Computed values

MnCrTiO₆ (P4₂nm) was studied in r2SCAN+U, where its m*_DOS (electrons) equals 1.5 m₀, its effective DOS N_c (T = 300 K) equals 4.7e+19 per cm³, its energy offset of the next same-spin conduction band equals 0.05 eV, its spin splitting between the conduction band edges equals 1.56 eV, its valence-band hole effective mass equals 2.4 m₀ and its density of states effective mass of holes equals 3.5 m₀. Within r²SCAN, Sr₄La₂MgRu₂O₁₂ (P4/nmm) is found to have a volume of 13.6 Å³ per atom. K₂MgHf₂Se₆ (C2/m) was studied in r2SCAN+rVV10, where its volume equals 27.3 Å³ per atom. Within r2SCAN+U, Rb₅LiNiSi₂O₈ (C2/c) is found to have a Bader volume averaged over Rb sites of 26.2 Å^3, a Bader volume averaged over Li sites of 3.0 Å^3, a Bader volume averaged over Ni sites of 15.3 Å^3, a Bader volume averaged over Si sites of 2.9 Å^3 and a Bader volume averaged over O sites of 17.9 Å^3. TiAu₄ (Immm) was studied in r²SCAN, where its unscreened Drude ħω_p equals 4.37 eV, its lowest principal unscreened plasma frequency equals 3.63 eV, its energy of the lowest plasmon mode equals 10.06 eV, its opaque-surface solar absorptance α_sol equals 44 %, its light transmittance τ_v of a 10 nm layer equals 20 % and its spectral width of the hyperbolic regime equals 0.00 eV. Within r²SCAN, La2RhAuC (P4/mmm) is found to have an interband ε_2 at 0.5 eV of 40, an interband ε_2 at 0.75 eV of 19, an interband ε_2 at 1 eV of 18, an interband ε_2 at 1.25 eV of 22, an interband ε_2 at 1.5 eV of 19 and an interband ε_2 at 2 eV of 18. LaAuZn₃ (I4mm) was studied in r²SCAN, where its CIE L* equals 81, its CIELAB red-green coordinate a* equals -1, its yellowness (b*) equals 6 and its CIELAB chroma C* equals 6. SrNi2(PO4)2 (R-3) was studied in r2SCAN+U, where its splitting between the top valence band and the next same-spin band equals 0.00 eV. Within r²SCAN, TiMnGe (Pnma) is found to have a resistivity × MFP, worst axis of 146 ×10⁻¹⁶ Ω m². Within r²SCAN, LaCu₃Zn₂ (Cmcm) is found to have a main component V_zz of the EFG tensor at La of 6.92 ×10²¹ V/m², a La-site field-gradient asymmetry parameter of 0.22, a magnitude of C_Q(La) of 34.5 MHz, a max. NQR freq. (La) of 7.35 MHz, a main component V_zz of the EFG tensor at Zn of 1.82 ×10²¹ V/m² and a Zn-site field-gradient asymmetry parameter of 0.92. CaYMg₁₄ (P4/mmm) was studied in r²SCAN, where its ⟨q_Bader⟩(Ca) equals 1.17 e, its ⟨q_Bader⟩(Y) equals 0.92 e and its ⟨q_Bader⟩(Mg) equals -0.15 e. Ca₂MgPt₃Al₄ (P-4m2) was studied in r²SCAN, where its elastic stiffness C11 equals 99.5 GPa, its elastic stiffness C12 equals 87.8 GPa, its elastic stiffness C13 equals 85.7 GPa, its elastic stiffness C33 equals 144 GPa, its elastic stiffness C44 equals 39.2 GPa and its elastic stiffness C66 equals 39.5 GPa.